Calculated properties

Calculations on GdCoB₄ (Pbam, no. 55) with DFT (r2SCAN) yield a V_zz(Gd) of -2.59 ×10²¹ V/m², an EFG asymmetry parameter η at the Gd site of 0.05, an unsigned quadrupole coupling constant (QCC) of Gd of 79.5 MHz, a Gd NQR frequency ν_NQR (highest line) of 39.8 MHz, a V_zz(Co) of 5.79 ×10²¹ V/m² and an EFG asymmetry parameter η at the Co site of 0.36.